ωB97M-V//ωB97X-D3(BJ) predicts that gaseous CrOCl3⁺ (singlet, cation of: trichlorooxochromium) has a singlet–triplet electronic energy gap (ET − ES) of 0.67 eV.